{"formula": "2H-VS2", "sg": "P63/mmc", "xc": "SevenNet-0 (machine-learned potential)", "remark": "doubtful: it includes the strain energy of another functional's geometry", "ΔEf [eV per atom]": -0.81}
{"formula": "AlNiCoTi", "sg": "P4mm, No. 99", "xc": "LDA", "remark": "doubtful: it includes the strain energy of another functional's geometry", "ΔEf [eV per atom]": -0.54}
{"formula": "Nb4Ta4C7P", "sg": "Imm2, No. 44", "xc": "PBE", "ΔEf [eV per atom]": -0.25}
{"formula": "Al2Co", "sg": "P-3m1, No. 164", "xc": "LDA", "remark": "doubtful: it includes the strain energy of another functional's geometry", "ΔEf [eV per atom]": -0.25}
{"formula": "GaInSSe", "sg": "R3m, No. 160", "case": "2D sheet, 1 layer", "xc": "PET-OMAD-S+D3(BJ) (machine-learned potential)", "ΔEf [eV per atom]": -0.45}
{"formula": "Tl4SeS3", "sg": "Fmm2", "xc": "r2SCAN", "ΔEf [eV per atom]": -0.35}
{"formula": "hexagonal La2O3", "sg": "P-3m1, No. 164", "xc": "TPSS", "remark": "doubtful: it includes the strain energy of another functional's geometry", "ΔEf [eV per atom]": -3.46, "measured": "formation enthalpy = -1793.7 kJ/mol, or -3.7181 eV/atom (A-type, 298 K)"}
{"formula": "VCrBr5Cl", "case": "sheet", "xc": "PBE", "remark": "doubtful: it includes the strain energy of another functional's geometry", "ΔEf [eV per atom]": -1.00}
{"formula": "WMoO6", "sg": "P4mm, No. 99", "xc": "LDA", "remark": "doubtful: it includes the strain energy of another functional's geometry", "ΔEf [eV per atom]": -2.33}
{"formula": "AlInCdO4", "sg": "Imma, No. 74", "xc": "MACE-MPA-0 (machine-learned potential)", "ΔEf [eV per atom]": -2.06}
{"formula": "CdSiN2", "sg": "R3m, No. 160", "xc": "WC", "remark": "doubtful: it includes the strain energy of another functional's geometry", "ΔEf [eV per atom]": -0.34}
{"formula": "RuCuAl4", "sg": "I422", "xc": "PBE", "ΔEf [eV per atom]": -0.32}